Calculated properties

crystal, space group, theory, lattice constant a [Å], lattice constant c [Å]
La2Pt3Pd3, "P-4m2, #115", LDA, 4.140, 8.231